Simulation summary

thermal atomic layer deposition of iridium on Ir(211) from Ir(MeCp)(chd) with NH3 as the co-reactant (doses: 10 Pa for 2 s then 100 Pa for 10 s, with 5 s purges, chd: 1,3-cyclohexadiene) was studied in a mean-field microkinetic model on RPBE//rev-vdW-DF2 (worse than guessing on published processes) (remark: this model missed its lab check; every site acts as a step edge in the model; the precursor already loosens a ligand as it lands; the model has no sink for the precursor's carbon, so any that stays limits growth), where its lowest deposition temperature within the ALD window, scanned from 50 to 400 °C equals 225 °C.
An O atom (in C8H8O2Ru; bonded to C, and to 2 Mo of the surface) of reacted tricarbonyl(1,3-cyclohexadiene)ruthenium (split into C8H8O2Ru (on Mo and O) and CO (on Mo)) on Mo(110) with half a monolayer of O adsorbed at three-fold hollows in a (2×1) pattern (surface coverage 0.89 nm⁻²) was studied in RPBE ΔSCF on r²SCAN+rVV10 geometries (remark: not checked against measurements; other products may be lower), where its core-level O 1s binding-energy shift (relative to O bonded to C in gaseous Ru(chd)(CO)3, after adding the adsorbate-free surface's work function) equals -2.42 eV.
Within HSE06 ΔSCF on r²SCAN geometries, a-InGaZnO (In:Ga:Zn = 5:1:3) (defect-free, melt-quenched sample 1) (remark: such values missed their lab check; a learned potential made the glass) is found to have a shift in mean XPS binding energy difference (O 1s − In 3d), referenced to crystalline In2O3 of -0.09 eV, a change in mean [BE(O 1s) − BE(Ga 2p)] vs. crystalline β-Ga2O3 of -0.62 eV and a shift in mean XPS binding energy difference (O 1s − Zn 2p), referenced to crystalline ZnO of -0.51 eV.
Within DD-PBE0 on HSE06 geometries, a defect pair of a N atom occupying an As lattice site and a Ga-site vacancy in GaAs (charge -2, spin 1/2, about C1 symmetry, nucleus: N with 3 Ga at 1.92 Å, part of the defect, 4.27 Å from the atom with the most spin) is found to have an isotropic part of the nitrogen-14 hyperfine tensor of 0.03 MHz, a ¹⁴N anisotropic hyperfine constant b (A∥ = a + 2b) of 0.17 MHz, a ¹⁴N quadrupole coupling constant e²qQ/h of -3.50 MHz and an integrated spin magnetization in the atom's Voronoi volume of 0.003 electrons.